Q: What does r²SCAN give for an Y atom inserted into amorphous Ta40W35Si25 (relaxed from the largest voids, site-averaged) (remark: a learned potential made the glass)?
A: The Bader charge of Y (at the easiest hop's saddle) is 1.28 e, the Bader volume of Y (at the easiest hop's saddle) is 14.0 Å³, the magnetic moment of Y (at the easiest hop's saddle) is 0 μB and the distance from Y to its nearest atom (at the easiest hop's saddle) is 2.62 Å.

Q: What does r²SCAN give for substitutional Y on the Nb site in amorphous NbN (site average) (remark: a learned potential made the glass)?
A: The Bader charge of Y is 1.75 e, the Bader volume of Y is 12.4 Å³, the magnetic moment of Y is 0 μB and the distance from Y to its nearest atom is 2.27 Å.